Simulation summary

Task: estimate the RPBE//rev-vdW-DF2 result for the reaction Ti(N(CH3)2)3(Cp)* → Ti(N(CH3)2)2(Cp)* + N(CH3)2* on Si-terminated C54-TiSi2(111) precovered with 3.3 N(CH3)2 per nm² (periodic surface cell of 1.82 square nanometres) (remark: the reactant is unbound in this method, so this means little).
Answer: forward barrier E$_{a}$,fwd, referenced to the adsorbed reactant 2.50 eV

Q: What does rev-vdW-DF2 give for the reaction CHCHCHCHCHC* → CCHCHCHCHC* + H* on Al/Ru-terminated RuAl(110) (remark: this method missed its lab check)?
A: The forward barrier E$_{a}$,fwd, referenced to the adsorbed reactant is 0.43 eV.

Q: What does RPBE//rev-vdW-DF2 give for the reaction AlH2(iPr-amd)* → AlH2* + iPr-amd* on Co(0001) (iPr-amd: N,N'-diisopropylacetamidinate) (remark: only an estimate, as no saddle converged; a reactant or product has no intact minimum; further bonds break past the saddle)?
A: The forward barrier E$_{a}$,fwd, referenced to the adsorbed reactant is 2.34 eV and the saddle-point energy with respect to the gaseous reactant is 2.25 eV.

Q: What does rev-vdW-DF2 give for the reaction cyclo[C(CH3)(CHC(CH3)(O))OSi]* → SiC(CH3)(CHC(CH3)(O))(O)* on Rh(100) (remark: this method missed its lab check; further bonds break past the saddle)?
A: The forward barrier E$_{a}$,fwd, referenced to the adsorbed reactant is 2.12 eV.

Task: estimate the rev-vdW-DF2 result for *CH$_{2}$CCH → *CH$_{2}$CC + *H on Ni$_{2}$Al$_{3}$(10$\bar{1}$1) (Al-terminated) (remark: this method missed its lab check).
Answer: forward barrier E$_{a}$,fwd, referenced to the adsorbed reactant 1.57 eV

Task: estimate the r2SCAN+rVV10//rev-vdW-DF2 result for the decomposition of surface-bound CHC to surface-bound C2 and hydrogen adatom on Ir(100) (remark: the same calculation in rev-vdW-DF2 missed its lab check).
Answer: forward barrier E$_{a}$,fwd, referenced to the adsorbed reactant 1.37 eV

Task: estimate the RPBE//rev-vdW-DF2 result for the reaction Co(tmeda)Cl2* → Co(CH3N(CH3)CH2CHN(CH3)CH3)Cl2* + H* on Si-terminated CoSi2(111) precovered with 8.1 H per nm² (1.49 nm² cell, tmeda: tetramethylethylenediamine) (remark: an adsorbed state may be short-lived; it may split as it lands; the layer has a lower arrangement that the search missed; the barrier may be too low, as DFT didn't follow the whole path).
Answer: forward barrier E$_{a}$,fwd, referenced to the adsorbed reactant 1.61 eV

Q: What does RPBE//rev-vdW-DF2 give for the surface reaction HCOOH_ads → HCOO_ads + H_ads on Mo(321) with 7.2 × 10¹⁴ cm⁻² of preadsorbed Cl (periodic surface cell of 1.11 square nanometres) (remark: the layer rearranges into a higher form than its reference, and a lower one may exist; the reactant is unbound in this method, so this means little; the top lies below the separated reactants or products)?
A: The forward barrier E$_{a}$,fwd, referenced to the adsorbed reactant is -0.02 eV.

Q: What does optB88-vdW//rev-vdW-DF2 give for the reaction SiClCH2CHCH2* → SiCH2CHCH2* + Cl* on Ni/Si-terminated NiSi(010) (axes b < a < c) (remark: the same calculation in rev-vdW-DF2 missed its lab check)?
A: The forward barrier E$_{a}$,fwd, referenced to the adsorbed reactant is 0.34 eV.

Task: estimate the optB88-vdW//rev-vdW-DF2 result for the reaction AlH2(N(CH3)2)* → AlH2* + N(CH3)2* on Al/Cu-terminated θ-CuAl2(101) (remark: the same calculation in rev-vdW-DF2 missed its lab check).
Answer: forward barrier E$_{a}$,fwd, referenced to the adsorbed reactant 0.73 eV and saddle-point energy with respect to the gaseous reactant -1.28 eV

Q: What does optB88-vdW//rev-vdW-DF2 give for CH$_{3}$OH* → CH$_{3}$* + OH* on Ru(0001) precovered with 11.8 O atoms/nm² (periodic surface cell of 1.02 square nanometres) (remark: the same calculation in rev-vdW-DF2 missed its lab check on clean surfaces' barriers; the barrier may be too high, as the path starts above the reactants' lowest state)?
A: The forward barrier E$_{a}$,fwd, referenced to the adsorbed reactant is 2.26 eV, the E$_{a}$,rev (from separately adsorbed products) is 1.79 eV, the saddle-point energy with respect to the gaseous reactant is 1.45 eV and the transition-state destabilisation relative to the clean surface, both energies referenced to the gas (positive = less stable) is 0.57 eV.

Q: What does RPBE//rev-vdW-DF2 give for the reaction Ni(Me-amd)2* → Ni(Me-amd)* + Me-amd* on Al/Ni-terminated NiAl(110) precovered with 2.4 Me-amd per nm² (1.64 nm² cell, Me-amd: N,N'-dimethylacetamidinate) (remark: an adsorbed state may be short-lived; the barrier may be far too high, as the path may not begin at the reactant's lowest pose; the saddle has no imaginary mode on a rigid slab; the reactant is unbound in this method, so this means little)?
A: The forward barrier E$_{a}$,fwd, referenced to the adsorbed reactant is 0.06 eV.

Q: What does optB88-vdW//rev-vdW-DF2 give for the decomposition of surface-bound PFO to surface-bound PO and fluorine adatom on Pt(111) (remark: the same calculation in rev-vdW-DF2 missed its lab check)?
A: The forward barrier E$_{a}$,fwd, referenced to the adsorbed reactant is 1.07 eV.

Task: estimate the r2SCAN+rVV10//rev-vdW-DF2 result for the elementary step AlH(CH$_{3}$)$_{2}$I* → AlH(CH$_{3}$)$_{2}$* + I* on the Al/Cu-terminated η2-CuAl(001) surface, with cell axes ordered b < c < a (remark: the same calculation in rev-vdW-DF2 missed its lab check).
Answer: forward barrier E$_{a}$,fwd, referenced to the adsorbed reactant 0.36 eV

Task: estimate the RPBE//rev-vdW-DF2 result for the elementary step SiHOC(CH$_{3}$)(CHC(CH$_{3}$)(O))* → SiH* + acac* on Sc/Si-terminated ScSi(010), axis setting c < a < b (acac: acetylacetonate).
Answer: forward barrier E$_{a}$,fwd, referenced to the adsorbed reactant 0.30 eV

Q: What does rev-vdW-DF2 give for the reaction SiH3Cl* → SiH3* + Cl* on Si-terminated Mo3Si(110) precovered with 8.9 Si per nm² (1.35 nm² cell) (remark: this method missed its lab check on clean surfaces' barriers)?
A: The forward barrier E$_{a}$,fwd, referenced to the adsorbed reactant is 0.48 eV, the E$_{a}$,rev (from separately adsorbed products) is 1.31 eV and the saddle-point energy with respect to the gaseous reactant is 0.08 eV.

Q: What does optB88-vdW//rev-vdW-DF2 give for the reaction Hf(CH3O)(MeCp)2(NH3)* → Hf(CH3O)(MeCp)2* + NH3* on Hf/N-terminated HfN(100) (remark: the same calculation in rev-vdW-DF2 missed its lab check)?
A: The forward barrier E$_{a}$,fwd, referenced to the adsorbed reactant is 1.03 eV.

Task: estimate the optB88-vdW//rev-vdW-DF2 result for SiBr$_{3}$N(CH$_{3}$)$_{2}$(ads) → SiBr$_{2}$N(CH$_{3}$)$_{2}$(ads) + Br(ads) on clean Si-terminated ZrSi$_{2}$(021), axes c < a < b (remark: the same calculation in rev-vdW-DF2 missed its lab check).
Answer: forward barrier E$_{a}$,fwd, referenced to the adsorbed reactant 0.28 eV and saddle-point energy with respect to the gaseous reactant -0.64 eV

Q: What does r2SCAN+rVV10//rev-vdW-DF2 give for the reaction Al(CH3)Cl* → AlCl* + CH3* on Al-terminated D023-ZrAl3(110) (remark: the same calculation in rev-vdW-DF2 missed its lab check; the top lies below the separated reactants or products)?
A: The forward barrier E$_{a}$,fwd, referenced to the adsorbed reactant is 0.40 eV.